First-principles data

When BeCd₃Se₄(100) (P4̄3m, #215) (top layer a half layer of Cd, then 2 Se, from the bulk band edges) is calculated with HSE06, the ionization energy is 5.9 eV.